Calculated properties

formula, symmetry, system, method, remark, total magnetic moment per cell [Bohr magnetons], highest spin moment of any atom [Bohr magnetons]
SnSi₅C₆, "P3m1, no. 156", "Ga_Si (site 1 of 5), site fraction 1/15", RPBE, doubtful, 0.169, 0.041
TiSnO4, I-4m2, "In substituting for Sn, 1 in 5", GGA-PBE, -, 1, 0.116
anti-CdCl2-type Cs2O, R-3m, "N substituting for O, 25% N", revPBE+D3(BJ), -, 1, 1.001
β-Ge3N4, P63/m, "neutral N interstitial, 28-atom cell", GGA-PBEsol, -, 1, 0.171